DFT results

PBEsol on HSE06 geometries predicts that a pair made of Mn replacing Ga and F replacing N in wurtzite gallium nitride (P6_3mc, #186) (charge +1, spin 5/2, about Cs symmetry, nucleus: Ga with 4 N at 1.91 to 1.97 Å, 3.2 Å from the atom with the most spin, mean of 2 alike) (remark: the isotropic part lacks core polarization) has an isotropic ⁶⁹Ga hyperfine coupling a of 14.3 MHz and an axial ⁶⁹Ga hyperfine coupling b (A∥ = a + 2b) of 0.85 MHz. PBEsol on HSE06 geometries gives Ga on As's site next to Ga on As's site in zinc-blende GaAs (F-43m) (charge +1, spin 1/2, about Cs symmetry, nucleus: Ga with 5 Ga at 2.38 to 2.91 Å, part of the defect, 2.91 Å from the atom with the most spin) (remark: the ground state is unsure; the isotropic part lacks core polarization) an isotropic ⁶⁹Ga hyperfine coupling a of -0.92 MHz and an axial ⁶⁹Ga hyperfine coupling b (A∥ = a + 2b) of -1.72 MHz. PBEsol on HSE06 geometries gives a pair made of a Ga-site vacancy and Be replacing Ga in monoclinic gallium oxide (charge -1, spin 1/2, on the Ga site with 4 O at a mean 1.84 Å and the Ga site with 6 O at a mean 2.00 Å, about C1 symmetry, nucleus: Ga with 4 O at 1.80 to 1.97 Å, 2.78 Å from the atom with the most spin) (remark: this charge is never the stable one; the ground state is unsure; the isotropic part lacks core polarization) an isotropic ⁶⁹Ga hyperfine coupling a of -46.0 MHz and an axial ⁶⁹Ga hyperfine coupling b (A∥ = a + 2b) of 1.98 MHz.